## V4SiC2P (P-6m2)
r2SCAN results
maximum ρλ over the transport axes: 12.4 ×10⁻¹⁶ Ω m²

## Ba₂CdO₂Br₂ (C2/m)
r²SCAN+rVV10 results
electric field gradient Vzz at O: 8.25 ×10²¹ V/m²
asymmetry parameter of the electric field gradient at O: 0.02
O quadrupolar coupling constant CQ (absolute value): 5.11 MHz
highest NQR transition frequency for O: 1.53 MHz
electric field gradient Vzz at Br: -3.00 ×10²¹ V/m²
asymmetry parameter of the electric field gradient at Br: 0.08

## Zr₂TiBi (P4/mmm)
r2SCAN results
largest magnetic moment from the spin density integrated over an atomic sphere: 1.55 μB

## Ba₂Mg₃In₄Ga (P4̄m2)
r2SCAN results
C_abs/V of a small sphere in water (400–700 nm): 16 μm²/μm³
C_abs/V of a small sphere in water (700–1350 nm): 6.7 μm²/μm³

## YMgPtZn (F4̄3m)
r2SCAN results
elastic shear modulus: 28.4 GPa
modulus of elasticity in tension: 77.1 GPa
Poisson's ratio: 0.36
crystallographic density Dx: 8.13 g/cc
K: 91.9 GPa
universal anisotropy factor AU: 0.15

## SrSb2O6 (P63/mcm)
r2SCAN results
dNN(Sb–O): 1.99 Å
dNN(Sr–O): 2.56 Å

## Li₃Cu₄SnO₈ (C2/m)
r2SCAN results
ωp: 2.08 eV
rms Fermi velocity ⟨v_F²⟩^(1/2): 3.84 ×10⁵ m/s
product of electrical resistivity ρ and carrier mean free path λ: 46.3 ×10⁻¹⁶ Ω m²
minimum plasma frequency: 0.09 eV
max. plasma freq.: 2.82 eV
best-axis ρλ: 22.5 ×10⁻¹⁶ Ω m²

## SrBiO₂Cl (Cmcm)
r2SCAN results
valence-band separation Ev1 − Ev2: 0.35 eV

## NaSm₂CuS₄ (Cmcm)
r2SCAN results
remark: 4f levels left out
calculated band-gap energy: 1.08 eV

## Y₂Ir₄Ge₃Si (P4̄m2), Mössbauer hyperfine parameters of 193Ir
r2SCAN results
mean isomer shift δ with respect to metallic iridium: 0.25 mm/s

## YMoN₃ (Ama2)
r2SCAN results
valence-band separation Ev1 − Ev2: 0.48 eV

## HoCo₂Si₂ (I4/mmm)
r2SCAN results
V/N: 14.2 Å^3/atom

## MnNi₆Ir₂ (P1̄)
r2SCAN results
elastic shear modulus: 105 GPa
modulus of elasticity in tension: 271 GPa
Poisson's ratio: 0.29
crystallographic density Dx: 12.4 g/cc
K: 219 GPa
universal anisotropy factor AU: 0.90

## PbCd₂MnCl₈ (P2/m)
r²SCAN+U+rVV10 results
formation energy relative to the convex hull: 44 meV/atom
crystallographic density Dx: 4.19 g/cc
spin-orbit-corrected formation energy per atom: -1.361 eV per atom

## LaMn₂Ni₃ (P6/mmm)
r2SCAN results
hyperbolic window width: 0.00 eV
interband ε2 averaged over 800–2500 nm: 34

## Sc₈CO₄N₃ (R3̄m)
r2SCAN results
formation energy: -2.63 eV per atom

## Ba₂PaSb₃ (C2/m)
r²SCAN+rVV10 results
barium 5p occupation number per atom: 6.0
band center ε_5p − E_VBM of occupied Ba states: -13.01 eV
protactinium 6d occupation number per atom: 2.9
protactinium 5f occupation number per atom: 1.6
band center ε_5f − E_VBM of occupied Pa states: -0.44 eV
antimony 5s occupation number per atom: 1.6

## P4ON6 (Pnnm)
r2SCAN results
second-order elastic constant C11: 181 GPa
second-order elastic constant C12: 118 GPa
second-order elastic constant C13: 131 GPa
second-order elastic constant C22: 281 GPa
second-order elastic constant C23: 103 GPa
second-order elastic constant C33: 386 GPa

## AgNi₂F₆ (P1̄)
HSE06 results
maximum absolute local magnetic moment on Ni (atomic-sphere integration): 1.74 μB
maximum absolute local magnetic moment on Ag (atomic-sphere integration): 0.63 μB
maximum absolute local magnetic moment on F (atomic-sphere integration): 0.15 μB

## K₃NaNp₃Se₈ (R3̄m)
r²SCAN+rVV10 results
Na quadrupolar coupling constant CQ (absolute value): 0.709 MHz
highest NQR transition frequency for Na: 0.355 MHz

## Ca₂SnSe₄ (Pnma)
r²SCAN+rVV10 results
electron density-of-states effective mass: 2.0 m_e
electron effective density of states (Nc) at room temperature: 7e+19 cm⁻³
E_CB2 − E_CB1: 0.00 eV
hole mass: 1.1 m_e
valence-band density-of-states effective mass: 1.4 m_e
valence band effective density of states Nv at room temperature: 4.3e+19 cm⁻³

## La₁₂MgCo₆ (Im3̄)
r2SCAN results
V/N: 28.3 Å^3/atom

## NiSeO₂ (Pm)
r²SCAN+U results
density of electronic states at εF: 0.10 per eV per atom

## CoTiWO₆ (P3̄1c)
r²SCAN+U results
magnetic moment per atom: 0.00 Bohr magnetons per atom